First-principles data

With r²SCAN ΔSCF, we obtain for the nearest metal to an H on metal at interstitial H (charge -1) in amorphous In-Ga oxide (In:Ga = 1:2) (remark: not checked against measurements; a learned potential made the glass; some sites include a lasting rearrangement of the glass; most sites probably have a lower form) a 1σ spread of the Ga 2p core-level binding-energy shift over 22 sites where that atom is Ga of 0.22 eV and a 1σ spread of the In 3d core-level binding-energy shift over 10 sites where that atom is In of 0.31 eV.